First-principles data

Task: estimate the HSE06 result for stannite-type Cu₂ZnSiTe₄.
Answer: calculated bandgap energy 1.1 eV
Experimentally, it has a band gap of 1.47 eV (tetragonal).

Q: What does r²SCAN+rVV10 give for Sn₂TeSe in P2₁, no. 4 (temperature: 300)?
A: The c-axis κ_lat at 300 K from first-principles Boltzmann transport (r²SCAN) is 1.27 W m-1 K-1.

Task: estimate the r2SCAN result for Cu₂BN in R3m, no. 160.
Answer: net spin moment 0.0 μ_B/atom

Q: What does r2SCAN give for TaNbN2 in P-6m2?
A: The bulk elastic modulus is 346 GPa.

Q: What does r²SCAN+rVV10 give for CuAgAsP₃ in P2₁, no. 4?
A: The V/N is 18 Å3/atom.

Q: What does r2SCAN give for the (21-30) surface of VS in P63/mmc?
A: The surface energy per unit area is 1.4 J m⁻².

Task: estimate the r²SCAN+rVV10 result for CuAsTeSe in C2/m, no. 12.
Answer: V/N 25 Å3/atom

Q: What does r2SCAN give for LaSnSbO₆ in P312, no. 149?
A: The density ρ is 6.13 g cm⁻³, the formation energy with respect to competing phases is -8 meV atom⁻¹ and the cohesive energy per atom is 5.33 eV atom⁻¹.